[r2SCAN] C15 Pt2Y: formation energy per atom = -1.2 eV/atom
[r2SCAN] MnSiF6 [Fm-3m]: formation energy per atom = -3.2 eV/atom
[r2SCAN+U] Ca2Fe2O5 [P4mm]: formation energy per atom = -2.4 eV/atom; vs measured: Ca2Fe2O5 (Pnma): formation enthalpy -511.3 kcal/mol (298 K)
[r2SCAN] Ga5Rh4Ru [C2/m]: formation energy per atom = -0.7 eV/atom